Task: estimate the RPBE ΔSCF on r2SCAN+rVV10 geometries result for an O atom (in C5MoO5; bonded to C; one of 2 alike) of the adsorbed product of the step Mo(CO)6 → Mo(CO)5* + CO* on clean Ta(110) surface (adsorption density 0.81 nm⁻²) (remark: its lab check passed, but had no case like this; the product may have lower forms; a charge-transfer final state, so the main line may lie higher).
Answer: O 1s core-level binding energy relative to E_F (calibrated against one experimental peak) 532.26 eV